Computed values

[HSE06] corundum (alumina), Y-on-Al substitution complexed with a Zr-on-Al substitution, charge -1, spin 1, about C1 symmetry, nucleus: O with 2 Al at 1.73 to 1.81 Å, 1 Y at 2.10 Å and 1 Zr at 2.14 Å, 2.14 Å from the atom with the most spin: principal ¹⁷O hyperfine value (smallest in size) = 0.81 MHz, principal ¹⁷O hyperfine value (middle in size) = 2.63 MHz, principal ¹⁷O hyperfine value (largest in size) = 6.30 MHz, core-polarization part of the isotropic ¹⁷O hyperfine coupling = 0.42 MHz
[HSE06] ferroelectric orthorhombic hafnium oxide, native O interstitial complexed with a native O interstitial, charge +1, spin 1/2, about C1 symmetry, nucleus: O with 1 O at 1.32 Å and 2 Hf at 2.15 to 2.18 Å, part of the defect and with the most spin (remark: this charge is never the stable one; the electron may be partly the host's own): principal ¹⁷O hyperfine value (smallest in size) = 45.3 MHz, principal ¹⁷O hyperfine value (middle in size) = 47.5 MHz, principal ¹⁷O hyperfine value (largest in size) = -238 MHz, core-polarization part of the isotropic ¹⁷O hyperfine coupling = 79.7 MHz